{"formula": "amorphous HfO2 surface bearing 6.7 OH groups per nm²", "case": "trimethylindium adsorbed on a full inhibitor layer of butanethiol (bound by BuSH + OH* → C4H9S* + H2O; 3.3 per nm²), simulation cell cross-section 1.19 nm²", "xc": "optB88-vdW//r2SCAN+rVV10", "remark": "not checked against measurements; one patch of a glass that a learned potential made", "adsorption energy of the intact molecule, negative when bound [eV]": -0.98}
{"formula": "W(110) (clean surface)", "case": "bis(ethylbenzene)molybdenum adsorbed on a full inhibitor layer of aniline (bound by aniline → C6H6N* + ½ H2; 2.7 per nm²), simulation cell cross-section 1.48 nm²", "xc": "optB88-vdW//r2SCAN+rVV10", "remark": "not checked against measurements; a structure isn't fully relaxed", "adsorption energy of the intact molecule, negative when bound [eV]": -1.17}